crystal & system & theory & remark & result \\
\hline
the aqueous cleavage of the Si-O bond of Si(OSiH3)(OH)2-OH (a cluster model of SiO2) by OH⁻ & 3 further explicit waters, etchant at 1 mol/L, associative path & ωB97M-V/C-PCM//B3LYP-D4 & this method missed its lab check; the change with temperature is unreliable & common logarithm of the transition-state theory (TST) rate per bond per second in 1 molar etchant at 80 °C 5.2 \\
aqueous cleavage of the Si-H bond of SiH(CH3)2-H (a cluster model of hydrogen-rich SiC or SiCO) by F⁻ & 3 further explicit waters, etchant at 1 mol/L, associative path & ωB97M-V/C-PCM//B3LYP-D4 & this method missed its lab check; the change with temperature is unreliable & common logarithm of the transition-state theory (TST) rate per bond per second in 1 molar etchant at 80 °C -2.9 \\
splitting of Si(OH)3–CH3 (a cluster mimicking low-k organosilica) at the Si–C bond by HF2⁻ under aqueous conditions & 4 further explicit waters, etchant at 1 mol/L, associative path & DLPNO-CCSD(T)/CBS//B3LYP-D4 plus ωB97M-V/SMD solvation & this method missed its lab check; the change with temperature is unreliable & common logarithm of the transition-state theory (TST) rate per bond per second in 1 molar etchant at 80 °C -12.3 \\
reaction of H3PO4 with WO2(OH)–OWO2OH (model compound for WO3) that cleaves the W–O linkage in aqueous solution & 6 further explicit waters, etchant at 1 mol/L, a path on which the metal first binds the new group & LC-ωPBE-D3(BJ)/SMD//B3LYP-D4 & this method missed its lab check; the change with temperature is unreliable; the vibrations don't confirm a saddle; the metal has fewer neighbors than in many solids, so may react far more easily than its film; the metal may hold too few waters; ωB97M-V's barriers on metals are below measured ones; forms with a further bridge, which can be much lower, were left out & common logarithm of the transition-state theory (TST) rate per bond per second in 1 molar etchant at 80 °C 7.0; common logarithm of the transition-state theory (TST) rate per bond per second in 1 molar etchant at 160 °C 8.0 \\
the aqueous cleavage of the Si-C bond of SiF3-CH2OH (a cluster model of a low-k film, as made or after a plasma) by HF & 3 further explicit waters, etchant at 1 mol/L, associative path & PBE0-D3(BJ)/SMD//B3LYP-D4 & this method missed its lab check; the change with temperature is unreliable & common logarithm of the transition-state theory (TST) rate per bond per second in 1 molar etchant at 80 °C -5.9 \\
neutral aqueous hydrolysis of Zn(OH)(H2O)2–TeH (a cluster mimicking ZnTe) at the Zn–Te bond & 3 further explicit waters, in pure water, hydrolysis & r2SCAN-D4/SMD//B3LYP-D4 & this method missed its lab check; the change with temperature is unreliable; the vibrations don't confirm a saddle; the metal has fewer neighbors than in many solids, so may react far more easily than its film; the metal may hold too few waters; ωB97M-V's barriers on metals are below measured ones & log10 of the reaction rate per bond in 1/s from the Eyring equation for pure water at 80 °C 5.3; log10 of the reaction rate per bond in 1/s from the Eyring equation for pure water at 160 °C 5.6 \\
water-induced Si–O bond scission of Si(OH)2F-OH in aqueous medium & 3 further explicit waters, in pure water, associative path & LC-ωPBE-D3(BJ)/SMD//B3LYP-D4 & this method missed its lab check; the change with temperature is unreliable & log10 of the reaction rate per bond in 1/s from the Eyring equation for pure water at 80 °C 2.9; log10 of the reaction rate per bond in 1/s from the Eyring equation for pure water at 160 °C 2.9 \\
acid attack by aqueous H3O⁺ on the silicon nitride model cluster SiF3-NHSiH3 with hydrolysis of its Si–N bond & 2 further explicit waters, etchant at 1 mol/L, associative path & LC-ωPBE-D3(BJ)/SMD//B3LYP-D4 & this method missed its lab check; the change with temperature is unreliable; ωB97M-V's Si-N barriers are far below those from measured etch rates & common logarithm of the transition-state theory (TST) rate per bond per second in 1 molar etchant at 80 °C 3.2; common logarithm of the transition-state theory (TST) rate per bond per second in 1 molar etchant at 160 °C 3.6 \\
reaction of HF with Sn(OH)2F–OSn(OH)3 (model compound for SnO2) that cleaves the Sn–O linkage in aqueous solution & 3 further explicit waters, etchant at 1 mol/L, a path on which the metal first binds the new group & r2SCAN-D4/SMD//B3LYP-D4 & this method missed its lab check; the change with temperature is unreliable; the metal has fewer neighbors than in many solids, so may react far more easily than its film; the metal may hold too few waters; ωB97M-V's barriers on metals are below measured ones; forms with a further bridge, which can be much lower, were left out & common logarithm of the transition-state theory (TST) rate per bond per second in 1 molar etchant at 80 °C 4.5 \\
the aqueous cleavage of the Ga-Sb bond of GaCl2(H2O)-SbH2 (a cluster model of GaSb) by HCl & 3 further explicit waters, etchant at 1 mol/L, its parts already together, a path on which the metal first binds the new group & PBE0-D3(BJ)/SMD//B3LYP-D4 & this method missed its lab check; the change with temperature is unreliable; the metal has fewer neighbors than in many solids, so may react far more easily than its film; the metal may hold too few waters; ωB97M-V's barriers on metals are below measured ones & decadic logarithm of the Eyring–Polanyi rate per bond in s⁻¹ at 80 °C with the pre-formed etchant complex at 1 mol dm⁻³ 2.9 \\
the aqueous cleavage of the Si-O bond of Si(OH)2F-OSi(OH)3 (a cluster model of SiO2) by HF2⁻ & no further explicit waters, etchant at 1 mol/L, associative path & PBE0-D3(BJ)/SMD//B3LYP-D4 & this method missed its lab check; the change with temperature is unreliable; with so few waters the barrier may be far off & common logarithm of the transition-state theory (TST) rate per bond per second in 1 molar etchant at 80 °C 6.5 \\
NH3-aided Si-O hydrolysis step in the aqueous etching of borosilicate glass (cluster model Si(OH)3-OB(OH)2) & 3 further explicit waters, etchant at 1 mol/L, associative path & LC-ωPBE-D3(BJ)/SMD//B3LYP-D4 & this method missed its lab check; the change with temperature is unreliable & common logarithm of the transition-state theory (TST) rate per bond per second in 1 molar etchant at 80 °C 3.1 \\
the aqueous cleavage of the Si-Ge bond of SiH2F-GeH3 (a cluster model of SiGe) by OH⁻ & 3 further explicit waters, etchant at 1 mol/L, associative path & DLPNO-CCSD(T)/CBS//B3LYP-D4 plus ωB97M-V/SMD solvation & this method missed its lab check; the change with temperature is unreliable; rough, as its top isn't a saddle; ωB97M-V's barriers for Ge and SiGe are far above those from measured etch rates & common logarithm of the transition-state theory (TST) rate per bond per second in 1 molar etchant at 80 °C 6.7 \\
reaction of HF with Sc(OH)2(H2O)–NHSc(OH)2(H2O) (model compound for ScN) that cleaves the Sc–N linkage in aqueous solution & 3 further explicit waters, etchant at 1 mol/L, a path on which the metal first binds the new group & r2SCAN-D4/SMD//B3LYP-D4 & this method missed its lab check; the change with temperature is unreliable; the metal has fewer neighbors than in many solids, so may react far more easily than its film; the metal may hold too few waters; ωB97M-V's barriers on metals are below measured ones; forms with a further bridge, which can be much lower, were left out & common logarithm of the transition-state theory (TST) rate per bond per second in 1 molar etchant at 80 °C 6.4 \\
H3O⁺-driven hydrolytic Si–C bond breaking in aqueous solution for Si(OH)3–C2H5, a cluster model of an unexposed or plasma-treated low-k film & 3 further explicit waters, etchant at 1 mol/L, dissociative path & r2SCAN-D4/SMD//B3LYP-D4 & this method missed its lab check; the change with temperature is unreliable; probably too high, as the hydronium must stay beside the bond & common logarithm of the transition-state theory (TST) rate per bond per second in 1 molar etchant at 80 °C -11.3; common logarithm of the transition-state theory (TST) rate per bond per second in 1 molar etchant at 160 °C -8.7 \\
aqueous-phase H2SO5 oxidation of the Si-H bond, with Si(OSiH3)3-H as a cluster model of the native oxide of silicon & 3 further explicit waters, etchant at 1 mol/L, its parts already together, multistep oxidation & r2SCAN-D4/SMD//B3LYP-D4 & this method missed its lab check; the change with temperature is unreliable & decadic logarithm of the Eyring–Polanyi rate per bond in s⁻¹ at 80 °C with the pre-formed etchant complex at 1 mol dm⁻³ -1.4; decadic logarithm of the Eyring–Polanyi rate per bond in s⁻¹ at 130 °C with the pre-formed etchant complex at 1 mol dm⁻³ -0.8 \\